Computed values

Q: What does HISS give for CV₂ in P3̄m1?
A: The minimum optical phonon frequency ω_min at the Γ point (imaginary modes negative) is 153.9 cm^-1.

Task: estimate the PET-OMAD-S (machine-learned potential) result for Sn5Se3Te2 in C2/m.
Answer: minimum optical phonon frequency ω_min at the Γ point (imaginary modes negative) 18.38 cm^-1